* Ni2PAs (No. 12), neutral arsenic vacancy, 32-atom cell: DFT (r2SCAN) density of states N(E) averaged over approximately EF ± 0.4 eV 0.461 states/eV per atom
* TiNbC2 (No. 123): DFT (r2SCAN) density of states N(E) averaged over approximately EF ± 0.4 eV 0.294 states/eV per atom
* epsilon-ZrH2, neutral boron interstitial defect, 24-atom cell: optB86b-vdW density of states N(E) averaged over approximately EF ± 0.4 eV 0.281 states/eV per atom
* NbWSe4 (P-6m2), Bi substituting for W, 1 in 4: DFT-PBEsol density of states N(E) averaged over approximately EF ± 0.4 eV 0.534 states/eV per atom
* ZrTi4N5 (R-3m), neutral Zr vacancy, 40-atom cell: DFT-PBEsol density of states N(E) averaged over approximately EF ± 0.4 eV 0.369 states/eV per atom
* In7Bi (No. 187): DFT-PBEsol (remark: doubtful: the k-mesh, or the interpolation on it, may be too coarse) density of states N(E) averaged over approximately EF ± 0.4 eV 0.509 states/eV per atom
* SrPtSb (No. 187), tin dopant on an antimony site, under +0.75% of biaxial strain in the (0001) plane (on the ordered crystal's own axes), 25% Sn: AM05 density of states N(E) averaged over approximately EF ± 0.4 eV 0.500 states/eV per atom
* alpha-Bi2Pd (No. 12), tin dopant on a bismuth site (3-fold site), 12.5% Sn: DFT-PBE density of states N(E) averaged over approximately EF ± 0.4 eV 0.460 states/eV per atom
* ZrTa2HfN2 (No. 99): DFT (r2SCAN) density of states N(E) averaged over approximately EF ± 0.4 eV 0.484 states/eV per atom
* RuNi2Si3 (P-4m2): DFT (LDA) density of states N(E) averaged over approximately EF ± 0.4 eV 0.614 states/eV per atom
* TiS2 (P-3m1), neutral Ti vacancy, 27-atom cell: PBE+D3(BJ) density of states N(E) averaged over approximately EF ± 0.4 eV 0.365 states/eV per atom
* Pt3PdGeSi3 (No. 6), neutral germanium vacancy, 32-atom cell: DFT (r2SCAN) density of states N(E) averaged over approximately EF ± 0.4 eV 0.230 states/eV per atom
* ZrBr3 (P63/mcm), neutral Zr vacancy, 24-atom cell: DFT (r2SCAN) (remark: doubtful: the average over energy may be far from the value at the Fermi level itself, and can even change the other way) density of states N(E) averaged over approximately EF ± 0.4 eV 0.013 states/eV per atom
* ullmannite-type PdSbS, tin dopant on an antimony site, 1 in 8: DFT (r2SCAN) density of states N(E) averaged over approximately EF ± 0.4 eV 0.374 states/eV per atom
* RbCd4As3 (No. 166), carbon dopant on an arsenic site (4-fold site), 8.33% C: DFT (r2SCAN) density of states N(E) averaged over approximately EF ± 0.4 eV 0.131 states/eV per atom
* InAlB2P4 (No. 160), neutral phosphorus vacancy (next to 1 Al and 3 B), 32-atom cell: DFT (LDA) density of states N(E) averaged over approximately EF ± 0.4 eV 0.135 states/eV per atom
* W2Ti2C3Si (No. 164), niobium dopant on a tungsten site (3-fold site), 25% Nb: TPSS density of states N(E) averaged over approximately EF ± 0.4 eV 0.380 states/eV per atom
* NiSi2 (No. 225): optB88-vdW density of states N(E) averaged over approximately EF ± 0.4 eV 0.276 states/eV per atom
* TiSSe (No. 156), bromine dopant on a selenium site (site 3 of 3), 1 in 12: optB88-vdW density of states N(E) averaged over approximately EF ± 0.4 eV 0.304 states/eV per atom
* Ni2Si (No. 62), aluminum dopant on a silicon site, 25% Al: WC density of states N(E) averaged over approximately EF ± 0.4 eV 0.439 states/eV per atom
* WMoCSi (P3m1), neutral W vacancy, 36-atom cell: DFT (r2SCAN) density of states N(E) averaged over approximately EF ± 0.4 eV 0.521 states/eV per atom
* WMoP2As2 (No. 8), neutral arsenic-on-tungsten antisite defect, 36-atom cell: r2SCAN+rVV10 density of states N(E) averaged over approximately EF ± 0.4 eV 0.235 states/eV per atom
* CaGa2Sb2 (No. 166), neutral gallium vacancy, 35-atom cell: DFT-PBE density of states N(E) averaged over approximately EF ± 0.4 eV 0.232 states/eV per atom
* TaMoS2Te2 (No. 156), phosphorus dopant on a sulfur site (next to 3 Mo), 1 in 8: PBE+D3(BJ) (remark: doubtful: the cells may differ in a second way, such as a distortion that only some of them made, so their differences needn't come from the stated change) density of states N(E) averaged over approximately EF ± 0.4 eV 0.477 states/eV per atom
* C49 HfSi2, neutral silicon vacancy (next to 6 Hf and 2 Si), 30-atom cell: WC density of states N(E) averaged over approximately EF ± 0.4 eV 0.239 states/eV per atom
* TaC (No. 139), under -1.6% of biaxial strain in the (001) plane: DFT (r2SCAN) density of states N(E) averaged over approximately EF ± 0.4 eV 0.290 states/eV per atom
* Ag6ZnSn (No. 25), neutral tin-on-zinc antisite defect, 32-atom cell: DFT-PBEsol density of states N(E) averaged over approximately EF ± 0.4 eV 0.278 states/eV per atom
* hexagonal Ta5Si3 (P63/mcm), neutral Si vacancy, 32-atom cell: DFT-PBEsol density of states N(E) averaged over approximately EF ± 0.4 eV 0.635 states/eV per atom
* A15 Mo3Ga (No. 223), zinc dopant on a gallium site, 12.5% Zn: DFT (r2SCAN) density of states N(E) averaged over approximately EF ± 0.4 eV 0.414 states/eV per atom
* LaB2C2 (No. 127), phosphorus dopant on a carbon site, 25% P: DFT (r2SCAN) density of states N(E) averaged over approximately EF ± 0.4 eV 0.199 states/eV per atom
* HfTi4C2N3 (No. 8), neutral titanium vacancy (site 1 of 4), 30-atom cell: DFT-PBE density of states N(E) averaged over approximately EF ± 0.4 eV 0.257 states/eV per atom
* Cd4SO3 (No. 221): RPBE (remark: doubtful) density of states N(E) averaged over approximately EF ± 0.4 eV 0.029 states/eV per atom